Calculated properties

Within r²SCAN+rVV10, the (110) surface of Ti$_{2}$RuNiSb$_{2}$ [I$\bar{4}$2d, no. 122] (4.2 Å film) is found to have an E$_{surf}$ of 1.82 J/m2.
Within HSE06, the (001) surface of VAu$_{8}$ [I4/mmm, no. 139] (4.0 Å film) (remark: not the ground state; doubtful: it includes the strain energy of another functional's geometry) is found to have an E$_{surf}$ of 1.05 J/m2.
Within r2SCAN, the (010) surface of CdZn4S2Te3 [Cm] (4.2 Å film) is found to have an E$_{surf}$ of 0.27 J/m2.
The (10-10) surface of Sc6PdSi2 [P-62m] (12.6 Å film) was studied in SevenNet-l3i5 (machine-learned potential), where its E$_{surf}$ equals 0.86 J/m2.
The (11$\bar{2}$0) surface of Y$_{3}$Sb$_{2}$Se [P$\bar{3}$m1, no. 164] (6.4 Å film) was studied in PET-OMAD-S (machine-learned potential), where its E$_{surf}$ equals 1.10 J/m2.
The (010) surface of V$_{2}$FePt$_{3}$ [Cmmm, no. 65] (22.6 Å film) was studied in PET-OMat-S (machine-learned potential) (remark: not the ground state), where its E$_{surf}$ equals 2.37 J/m2.
Within TM, the (11$\bar{2}$0) surface of AuSn$_{2}$Sb [R$\bar{3}$m, no. 166] (6.3 Å film) (remark: doubtful: it includes the strain energy of another functional's geometry) is found to have an E$_{surf}$ of 0.69 J/m2.
The (010) surface of In$_{4}$Sn$_{5}$ [C2/m, no. 12] (9.6 Å film) was studied in N12 (remark: doubtful: it includes the strain energy of another functional's geometry), where its E$_{surf}$ equals 0.47 J/m2.
The (001) surface of MgHf$_{4}$N$_{5}$ [I4/m, no. 87] (8.9 Å film) was studied in PET-OMat-S (machine-learned potential), where its E$_{surf}$ equals 1.18 J/m2.
Within HSE06, the (010) surface of Ta$_{3}$MoAs$_{3}$P [Cm, no. 8] (5.0 Å film) (remark: doubtful: it includes the strain energy of another functional's geometry) is found to have an E$_{surf}$ of 2.55 J/m2.
Within HSE06, the (010) surface of CuAl$_{2}$Se$_{3}$I [Cm, no. 8] (3.9 Å film) is found to have an E$_{surf}$ of 0.32 J/m2.
Within r²SCAN+D4, the (100) surface of orthorhombic LuGaO$_{3}$ (11.0 Å film) is found to have an E$_{surf}$ of 1.71 J/m2.
Within HSE12, the (110) surface of Sr$_{2}$Ca [I4/mmm, no. 139] (11.6 Å film) (remark: doubtful: it includes the strain energy of another functional's geometry) is found to have an E$_{surf}$ of 0.36 J/m2.
The (110) surface of Pd$_{5}$Sn [Cmme, no. 67] (9.1 Å film) was studied in PET-OMat-S (machine-learned potential), where its E$_{surf}$ equals 1.14 J/m2.
Within r²SCAN+rVV10, the (10$\bar{1}$0) surface of Hf$_{3}$Ir$_{2}$RhAl$_{3}$ [P$\bar{6}$2m, no. 189] (6.2 Å film) is found to have an E$_{surf}$ of 2.62 J/m2.
The (100) surface of GeO$_{2}$ [Pnma, no. 62] (9.7 Å film) was studied in PBEsol+D3 (remark: doubtful: it includes the strain energy of another functional's geometry), where its E$_{surf}$ equals 1.27 J/m2.
The (100) surface of YMnPdSi$_{2}$ [I$\bar{4}$m2, no. 119] (4.0 Å film) was studied in PBEsol, where its E$_{surf}$ equals 1.93 J/m2.
The (110) surface of ScZrZn$_{2}$ [Fm$\bar{3}$m, no. 225] (7.0 Å film) was studied in PBEsol, where its E$_{surf}$ equals 1.62 J/m2.
The (10$\bar{1}$0) surface of Sc$_{4}$Au$_{3}$Ge [R$\bar{3}$m, no. 166] (4.1 Å film) was studied in HSE06 (remark: doubtful: it includes the strain energy of another functional's geometry), where its E$_{surf}$ equals 1.29 J/m2.
The (010) surface of Ta$_{2}$NbAsP$_{2}$ [Amm2, no. 38] (10.0 Å film) was studied in r2SCAN, where its E$_{surf}$ equals 2.65 J/m2.
Within PBEsol, the (010) surface of Pt$_{2}$AuZn$_{6}$ [C2/m, no. 12] (7.6 Å film) is found to have an E$_{surf}$ of 1.43 J/m2.
The (001) surface of NaMoF6 [Fm-3m] (4.2 Å film) was studied in SCAN+rVV10 (remark: doubtful: it includes the strain energy of another functional's geometry), where its E$_{surf}$ equals 0.09 J/m2.
The (100) surface of η-UO$_{3}$ (7.8 Å film) was studied in MACE-MPA-0 (machine-learned potential), where its E$_{surf}$ equals 0.59 J/m2.
Within PBEsol, the (001) surface of Hf2Ni3Cu4 [C2/m] (12.0 Å film) is found to have an E$_{surf}$ of 1.88 J/m2.
The (110) surface of CsSnSb [C2/m, no. 12] (8.4 Å film) was studied in r²SCAN+SOC (remark: doubtful: it includes the strain energy of another functional's geometry), where its E$_{surf}$ equals 0.26 J/m2.
The (100) surface of Rb2NaMnF6 [I4/mmm] (5.9 Å film) was studied in PET-OMat-S (machine-learned potential), where its E$_{surf}$ equals 0.36 J/m2.
The (11$\bar{2}$0) surface of RuNi$_{2}$Cu [R3m, no. 160] (5.1 Å film) was studied in PET-OMat-S (machine-learned potential), where its E$_{surf}$ equals 2.23 J/m2.
The (010) surface of ordered Mg$_{0.4}$Cd$_{0.6}$S [Imm2, no. 44] (10.2 Å film) was studied in HSE06, where its E$_{surf}$ equals 0.57 J/m2.
The (001) surface of RhBiSe [P213] (6.3 Å film) was studied in vdW-DF-cx (remark: doubtful: it includes the strain energy of another functional's geometry), where its E$_{surf}$ equals 0.92 J/m2.
The (010) surface of Y$_{2}$Rh$_{2}$Zn [C2/c, no. 15] (5.3 Å film) was studied in SG4 (remark: doubtful: it includes the strain energy of another functional's geometry), where its E$_{surf}$ equals 1.51 J/m2.
The (11-20) surface of Ca2NH [R-3m] (14.1 Å film) was studied in HSE06, where its E$_{surf}$ equals 1.23 J/m2.
The (100) surface of Rh$_{2}$O$_{3}$(II) (3.6 Å film) was studied in PBEsol, where its E$_{surf}$ equals 1.47 J/m2.